DFT results

| Crystal | System | Functional | Result |
|---|---|---|---|
| the third transition state in the aqueous cleavage of the Si-N bond of Si(NHSiH3)3-NH2 (a cluster model of silicon nitride) by water (helped by H3PO4) | 3 further explicit waters, etchant at 1 mol/L, associative path; at this point: Si-O forms | ωB97M-V/SMD//B3LYP-D4 | Si-N Wiberg bond order (bond to the leaving group) 0.45; intrinsic atomic orbital charge on the central Si 1.73 e; intrinsic atomic orbital charge on the leaving N -0.75 e; Si-O Wiberg bond order (forming bond) 0.05 |
| first intermediate in the aqueous cleavage of the Si-N bond of Si(NH2)3-N(CH3)SiH3 (a cluster model of SiCN) by acid hydrolysis with H3O⁺ | 3 further explicit waters, etchant at 1 mol/L, associative path; at this point: adduct | ωB97M-V/SMD//B3LYP-D4 | Si-N Wiberg bond order (bond to the leaving group) 0.71; intrinsic atomic orbital charge on the central Si 1.71 e; intrinsic atomic orbital charge on the leaving N -1.03 e; Si-O Wiberg bond order (new bond) 0.39 |
| the second intermediate in the aqueous cleavage of the Si-N bond of Si(NH2)2F-NHSiH3 (a cluster model of silicon nitride) by NH3 | 3 further explicit waters, etchant at 1 mol/L, associative path; at this point: adduct | ωB97M-V/SMD//B3LYP-D4 | Si-N Wiberg bond order (bond to the leaving group) 0.73; intrinsic atomic orbital charge on the central Si 1.80 e; intrinsic atomic orbital charge on the leaving N -1.19 e; Si-O Wiberg bond order (new bond) 0.74 |
| aqueous Si(NH2)F2-NHSiH3 | before any attack on the bond shown by the dash | ωB97M-V/SMD//B3LYP-D4 | Si-N Wiberg bond order (bond to the leaving group) 0.83; intrinsic atomic orbital charge on the central Si 1.97 e; intrinsic atomic orbital charge on the leaving N -1.21 e; HOMO energy -10.246 eV; LUMO energy (may be a diffuse state) 0.798 eV |
| the first transition state in the aqueous cleavage of the Si-N bond of Si(NHSiH3)3-NH2 (a cluster model of silicon nitride) by H3PO4 | 3 further explicit waters, etchant at 1 mol/L, associative path; at this point: Si-O forms | ωB97M-V/SMD//B3LYP-D4 | Si-N Wiberg bond order (bond to the leaving group) 0.52; intrinsic atomic orbital charge on the central Si 1.76 e; intrinsic atomic orbital charge on the leaving N -0.77 e; Si-O Wiberg bond order (forming bond) 0.06 |
| silicon nitride cluster model Si(NHSiH$_{3}$)$_{3}$-NH$_{2}$ in the second intermediate state of its H$_{3}$PO$_{4}$-facilitated Si–N hydrolysis in water | 3 further explicit waters, etchant at 1 mol/L, associative path; at this point: adduct | ωB97M-V/SMD//B3LYP-D4 | Si-N Wiberg bond order (bond to the leaving group) 0.41; intrinsic atomic orbital charge on the central Si 1.72 e; intrinsic atomic orbital charge on the leaving N -0.76 e; Si-O Wiberg bond order (new bond) 0.54 |
| the third transition state in the aqueous cleavage of the Si-N bond of Si(NH2)F2-NHSiH3 (a cluster model of silicon nitride) by HF with H3O⁺ | 3 further explicit waters, etchant at 1 mol/L, its parts already together, associative path; at this point: H transfer | ωB97M-V/SMD//B3LYP-D4 | Si-N Wiberg bond order (bond to the leaving group) 0.63; intrinsic atomic orbital charge on the central Si 1.94 e; intrinsic atomic orbital charge on the leaving N -1.07 e |
| second transition state in the aqueous cleavage of the Si-N bond of Si(NH2)2F-NHSiH3 (a cluster model of silicon nitride) by F⁻ with NH4⁺ | 3 further explicit waters, etchant at 1 mol/L, its parts already together, associative path; at this point: H transfer | ωB97M-V/SMD//B3LYP-D4 | Si-N Wiberg bond order (bond to the leaving group) 0.57; intrinsic atomic orbital charge on the central Si 1.83 e; intrinsic atomic orbital charge on the leaving N -1.05 e |
| fifth transition state in the aqueous cleavage of the Si-N bond of Si(NH2)2F-NHSiH3 (a cluster model of silicon nitride) by F⁻ | 2 further explicit waters, etchant at 1 mol/L, associative path; at this point: Si-N breaks and H transfer | ωB97M-V/SMD//B3LYP-D4 | Si-N Wiberg bond order (bond to the leaving group) 0.32; intrinsic atomic orbital charge on the central Si 1.81 e; intrinsic atomic orbital charge on the leaving N -0.95 e |
| the third transition state in the aqueous cleavage of the Si-N bond of Si(NH2)2-NH in the ring Si(NH2)2NH(SiH2NH)2 (a cluster model of silicon nitride) by F⁻ | 3 further explicit waters, etchant at 1 mol/L, associative path; at this point: Si-N breaks | ωB97M-V/SMD//B3LYP-D4 | Si-N Wiberg bond order (bond to the leaving group) 0.29; intrinsic atomic orbital charge on the central Si 1.77 e; intrinsic atomic orbital charge on the leaving N -0.98 e |
| Si(NH$_{2}$)(OH)$_{2}$-N(SiH$_{3}$)$_{2}$ (silicon nitride cluster model) + H$_{3}$PO$_{4}$ in water at the first intermediate of Si-N cleavage | 3 further explicit waters, etchant at 1 mol/L, associative path; at this point: adduct | ωB97M-V/SMD//B3LYP-D4 | Si-N Wiberg bond order (bond to the leaving group) 0.69; intrinsic atomic orbital charge on the central Si 1.80 e; intrinsic atomic orbital charge on the leaving N -1.34 e |
| second intermediate in the aqueous cleavage of the Si-N bond of Si(NHSiH3)(OSiH3)(OH)-NHSiH3 (a cluster model of silicon oxynitride) by F⁻ | 3 further explicit waters, etchant at 1 mol/L, associative path; at this point: adduct | ωB97M-V/SMD//B3LYP-D4 | Si-N Wiberg bond order (bond to the leaving group) 0.40; intrinsic atomic orbital charge on the central Si 1.83 e; intrinsic atomic orbital charge on the leaving N -0.95 e; Si-F Wiberg bond order (new bond) 0.47 |
| the second transition state in the aqueous cleavage of the Si-N bond of Si(OH)3-NHSiH3 (a cluster model of silicon nitride) by F⁻ with NH4⁺ | 3 further explicit waters, etchant at 1 mol/L, its parts already together, associative path; at this point: H transfer | ωB97M-V/SMD//B3LYP-D4 | Si-N Wiberg bond order (bond to the leaving group) 0.52; intrinsic atomic orbital charge on the central Si 1.88 e; intrinsic atomic orbital charge on the leaving N -1.07 e |
| first intermediate in the aqueous cleavage of the Si-N bond of Si(OH)3-NHCH3 (a cluster model of SiCN) by F⁻ | 3 further explicit waters, etchant at 1 mol/L, associative path; at this point: adduct | ωB97M-V/SMD//B3LYP-D4 | Si-N Wiberg bond order (bond to the leaving group) 0.71; intrinsic atomic orbital charge on the central Si 1.85 e; intrinsic atomic orbital charge on the leaving N -0.85 e; Si-F Wiberg bond order (new bond) 0.41 |
| the second transition state in the aqueous cleavage of the Si-N bond of Si(NH2)2-NH in the ring Si(NH2)2NH(SiH2NH)2 (a cluster model of silicon nitride) by HF2⁻ | 3 further explicit waters, etchant at 1 mol/L, associative path; at this point: H transfer | ωB97M-V/SMD//B3LYP-D4 | Si-N Wiberg bond order (bond to the leaving group) 0.50; intrinsic atomic orbital charge on the central Si 1.76 e; intrinsic atomic orbital charge on the leaving N -1.05 e |
| the first transition state in the aqueous cleavage of the Si-N bond of Si(OSiH3)2(NH2)-NHSiH3 (a cluster model of silicon oxynitride) by acid hydrolysis with H3O⁺ | 3 further explicit waters, etchant at 1 mol/L, associative path; at this point: Si-O forms | ωB97M-V/SMD//B3LYP-D4 | Si-N Wiberg bond order (bond to the leaving group) 0.80; intrinsic atomic orbital charge on the central Si 1.84 e; intrinsic atomic orbital charge on the leaving N -1.17 e; Si-O Wiberg bond order (forming bond) 0.20 |